| Compound | Space group | Method | Remark | top zone-centre optical mode [cm^-1] |
|---|---|---|---|---|
| GaFe2La | P6_3/mmc, no. 194 | PET-OMat-S (machine-learned potential) | without LO-TO splitting | 278 |
| Al3Sc4N7 | R3m, no. 160 | PET-OMAD-S (machine-learned potential) | without LO-TO splitting | 732 |